DFT results

MgCd₂Zn₂Se₅ in Imm2, orthorhombic by DFT-PBEsol → hole conductivity effective mass (directional harmonic mean) 0.266 m_e, VRH shear modulus G 19.11 GPa, VRH Young's modulus 51.43 GPa, Poisson's ratio (Voigt–Reuss–Hill average) 0.346, polycrystalline longitudinal sound velocity 3.994 km s⁻¹
Ag₇Cu in Fm3̄m, cubic, in the unit cell of Pt₇Cu by DFT-r2SCAN → ρ(300 K) 1.5 uOhm cm
Sc₂CrMn₂Fe in C2/m, monoclinic by MACE-MPA-0 (machine-learned potential) → frequency of the lowest Γ-point optical mode (negative values denote imaginary frequencies) 108.5 cm^-1
K₄ZnSb₂ in R3̄m, rhombohedral, +1% equibiaxial strain in (101̄0) by vdW-DF-cx → volume 42.6 A^3/atom
KCaIrH₆ in F4̄3m, cubic by DFT-PBEsol → ΔE_f -0.55 eV/atom
Pb₂Sn₂HgS₅ in Cm, monoclinic by DFT-r2SCAN → calculated energy band gap 0.80 eV
Ca₃SbBr₂Cl in P4/mmm, tetragonal by DFT-PBEsol → volume 30.6 A^3/atom
ZrTe₂ in P2₁/m, monoclinic by HISS → calculated E_g (direct) 1.292 eV